Calculated properties

| compound | space group | method | remark | energy of formation [eV/atom] |
|---|---|---|---|---|
| rhombohedral MgFeF6 | R-3 | DFT (PBEsol) | - | -2.46 |
| MnSnNi6 | P4/mmm | SOGGA | doubtful: it includes the strain energy of another functional's geometry | -0.16 |